Simulation summary

r²SCAN run on Si dangling bond (backed by three C) with added S near the interface of nitrided SiO2 on the polar faces of 4H-SiC, 0.7 Å deep on the 4H-SiC side of interface 1, nitrided SiO2/Si-face 4H-SiC(0001) (remark: one site in one model; shallow levels aren't counted; a lower structure may be missing; the passivant also bonds to other atoms; its depth differs with its charge) finished: stable charge state at the VBM of 4H-SiC = 1 e, stable defect charge in the n-type limit (E_F = E_CBM) of 4H-SiC = -1 e